According to HSE, CdMg3O4 in #6 has a calculated smallest direct gap of 3.280 eV.
At the PBE+U level, Mn4Ti2O9F2 in #12 shows a volume of 12.9 Å³/atom.
At the GGA-PBEsol level, Ta2WRu9 in #123 (+0.5% biaxial strain in the (001) plane) shows a strain normal to the (001) plane of -0.514 %.
Experiment gives GeO2 (phase not stated) a density of 4.28 g/cm³. At the GGA-PBE level, pyrite-type GeO2 shows a density of 6.420 g/cm³, a mean distance to the nearest neighbour of 1.947 Å, a lattice constant a of 4.766 Å and a mean distance from the Ge site to its 6 nearest neighbours of 1.947 Å.
At the GLLB-SC level, ZrSi2O6 in #5 (+2% uniaxial strain along [100], other dimensions held) (remark: doubtful) shows a hole mass (harmonic mean over directions) of 3.297 m_e.
At the LDA level, TaTiN2 in #44 (Imm2 order with 75% unlike pairs) shows a density of states within about 0.4 eV of the Fermi level of 0.578 states/eV per atom.
According to r²SCAN, CsTlBr3 in #221 has a density of states within about 0.2 eV of the Fermi level of 0.228 states/eV per atom.
At the mBJ level, Na2ZnSnO4 in #2 (remark: doubtful) shows a hole mass (harmonic mean over directions) of 4.913 m_e.